We ran RPBE on RhCo4 (110) (space group I4/m) (11.9 Å thick layer) and found that its electronic density of states near the Fermi level (within about 0.2 eV) is 1.201 states/eV per atom, its spin polarization near the Fermi level is -59.98 % and its highest spin magnetic moment among all atomic sites is 2.055 μB.

We ran optB88-vdW on HfZrGe2 (space group Pmmn) and found that its electronic density of states near the Fermi level (within about 0.2 eV) is 0.369 states/eV per atom.

We ran PBE on Ta2NbN3 (space group P-62m) and found that its electronic density of states near the Fermi level (within about 0.2 eV) is 0.122 states/eV per atom.

When Ir2ZnSi2 (space group P-3m1) is calculated with WC, the electronic density of states near the Fermi level (within about 0.2 eV) is 0.315 states/eV per atom.

When Ti2CN (11-20) (space group R-3m) (4.5 Å thick layer) is calculated with WC, the electronic density of states near the Fermi level (within about 0.2 eV) is 0.419 states/eV per atom.

We ran PBEsol on ZrTiSi2 (010) (space group P21/m) (3.7 Å thick layer) and found that its electronic density of states near the Fermi level (within about 0.2 eV) is 0.734 states/eV per atom.

When a 2D slab of HfTiSe4 (space group C2/m) (thickness 1 layer) is calculated with PBE+D3(BJ) (remark: doubtful), the electronic density of states near the Fermi level (within about 0.2 eV) is 0.173 states/eV per atom.

When a (10-10) film of CaGa2 (about 8 Å thick) is calculated with PBEsol+D3(BJ) (remark: doubtful), the electronic density of states near the Fermi level (within about 0.2 eV) is 0.730 states/eV per atom.

When AgAl (space group P-6m2) is calculated with PBE+D3(BJ), the electronic density of states near the Fermi level (within about 0.2 eV) is 0.258 states/eV per atom and the Fermi velocity averaged over the Fermi surface is 9.949 10⁵ m/s.

We ran PBEsol on RuNiGe2 (110) (space group P4/mmm) (8.5 Å thick layer) and found that its electronic density of states near the Fermi level (within about 0.2 eV) is 0.653 states/eV per atom.

When yttrium nickel borocarbide (100) (space group I4/mmm) (7.1 Å thick layer) is calculated with PBE, the electronic density of states near the Fermi level (within about 0.2 eV) is 0.506 states/eV per atom.

We ran LDA on a (100) thin film of PdNiGe2 (thickness t ≈ 9 Å (ordered-cell indices), Pt substitution at the outermost Ni sites) and found that its electronic density of states near the Fermi level (within about 0.2 eV) is 0.456 states/eV per atom.